Within HISS, a gallium dangling bond back-bonded to three N atoms with an Cl atom added, near the interface of SiO2 on the polar faces of GaN (0.6 Å into the GaN from interface 1, the Ga face, (0001), of GaN against SiO2) (remark: one site in one model; shallow levels aren't counted; a lower structure may be missing; the passivant also bonds to other atoms; the passivant doesn't stay bonded at the defect; the defect moves or rebonds away from this site) is found to have a charge state with minimum formation energy at the GaN VBM of 2 e and a q(EF = E_CBM), GaN of -1 e.
vacant Ga site near the interface of pseudomorphic Al0.25Ga0.75N on GaN(0001) (6.1 Å into the Al0.25Ga0.75N from interface 2, the N face, (000-1), of GaN against Al0.25Ga0.75N, at a site bonded to 4 N) was studied in r2SCAN (remark: one site in one model; shallow levels aren't counted), where its charge state with minimum formation energy at the GaN VBM equals 0.00 e and its q(EF = E_CBM), GaN equals -3 e.
Within r2SCAN, F on N's site near the interface of Si3N4 on the polar faces of GaN (1.2 Å into the GaN from interface 1, the Ga face, (0001), of GaN against Si3N4) (remark: one site in one model; shallow levels aren't counted) is found to have a charge state with minimum formation energy at the GaN VBM of 2 e and a q(EF = E_CBM), GaN of 0.00 e.
Within r2SCAN, nitrogen vacancy near the HfO2/GaN(0001) interface (4.1 Å into the GaN from interface 1, the Ga face, (0001), of GaN against HfO2, at a site bonded to 4 Ga) (remark: one site in one model; shallow levels aren't counted) is found to have a charge state with minimum formation energy at the GaN VBM of 3 e and a q(EF = E_CBM), GaN of 0.00 e.
Within HSE06, oxygen vacancy near the Al2O3/GaN(0001) interface (1.1 Å into the amorphous Al2O3 from interface 2, the N face, (000-1), of GaN against Al2O3) (remark: one site in one model; shallow levels aren't counted; a nearby site is lower; a lower state of another sort isn't counted; the defect moves or rebonds away from this site; a lower structure may be missing) is found to have a charge state with minimum formation energy at the GaN VBM of 2 e and a q(EF = E_CBM), GaN of 0.00 e.
an H interstitial near the Al2SiO5/GaN(0001) interface (2.8 Å into the amorphous Al2SiO5 from interface 2, the N face, (000-1), of GaN against Al2SiO5, bonded to 1 O at charge +1, bonded to 1 Al at charge -1) was studied in r2SCAN (remark: one site in one model; shallow levels aren't counted; its depth differs with its charge), where its charge state with minimum formation energy at the GaN VBM equals 1 e and its q(EF = E_CBM), GaN equals -1 e.